According to optB88-vdW//rev-vdW-DF2, the reaction TiBr4* + H* → TiBr3* + HBr* on Al-terminated Al3Ti(110) precovered with 17.1 H per nm² (1.4 nm² cell) (remark: the same calculation in rev-vdW-DF2 missed its lab check on clean surfaces' barriers; the barrier may be too high, as the path starts above the reactants' lowest state; the layer rearranges into a higher form than its reference, and a lower one may exist; the search may have missed a lower arrangement of the layer) has an ETS − EIS, with the reactants adsorbed separately as the initial state of 2.44 eV. According to RPBE//rev-vdW-DF2, the reaction Ru(acac)2(CO)2* + O* → Ru(acac)2(CO)* + CO2* on Ru(10-11) (acac: acetylacetonate) (remark: the barrier may be far too high, as the path may not begin at the reactant's lowest pose; only an estimate, as no saddle converged) has an ETS − EIS, with the reactants adsorbed separately as the initial state of 1.55 eV. At the optB88-vdW//rev-vdW-DF2 level, the reaction ScI3* + Al* → ScI2* + AlI* on Al/Sc-terminated Al3Sc(111) precovered with 16.4 Al per nm² (1.16 nm² surface supercell) (remark: the same calculation in rev-vdW-DF2 missed its lab check on clean surfaces' barriers; the surface itself rearranges; the layer rearranges into a lower form than its reference; an adsorbed state may be short-lived; a lower minimum lies just before the saddle) shows an ETS − EIS, with the reactants adsorbed separately as the initial state of 0.39 eV. At the rev-vdW-DF2 level, the reaction Rh(Me-amd)(CO)2* + H* → Rh(CO)2* + HMe-amd* on Rh(111) precovered with 10.2 H per nm² (1.57 nm² cell, HMe-amd: N,N'-dimethylacetamidine, Me-amd: N,N'-dimethylacetamidinate) (remark: this method missed its lab check on clean surfaces' barriers; a ligand is bound by another atom than usual; the barrier may be far too high, as the path may not begin at the reactant's lowest pose; DFT didn't follow the whole path) shows an ETS − EIS, with the reactants adsorbed separately as the initial state of 1.05 eV. At the rev-vdW-DF2 level, the reaction Ni(tmeda)Cl2* + SiH3* → Ni(tmeda)Cl* + SiH3Cl* on Ni/Si-terminated NiSi(010) (axes b < a < c) (tmeda: tetramethylethylenediamine) (remark: this method missed its lab check; a pose with a barely broken bond is lower; the path may rise further; only an estimate, as no saddle converged) shows an ETS − EIS, with the reactants adsorbed separately as the initial state of 0.32 eV. At the RPBE//rev-vdW-DF2 level, cyclo[C(O)CH₂CH₂CHCHCH₂CH₂CH]* + O* → cyclo[C(O)CH₂CH₂CCHCH₂CH₂CH]* + OH* on Pt(111) shows an ETS − EIS, with the reactants adsorbed separately as the initial state of 1.18 eV. According to optB88-vdW//rev-vdW-DF2, CH₃C(O)₂CHC(CH)O* + O* -> CH₃C(O)₂CHC(C)O* + OH* on Ir (100) (remark: the same calculation in rev-vdW-DF2 missed its lab check) has an ETS − EIS, with the reactants adsorbed separately as the initial state of 1.06 eV. At the RPBE//rev-vdW-DF2 level, the reaction H2* + Cl* → HCl* + H* on Al/Cu-terminated θ-CuAl2(101) shows an ETS − EIS, with the reactants adsorbed separately as the initial state of 1.34 eV.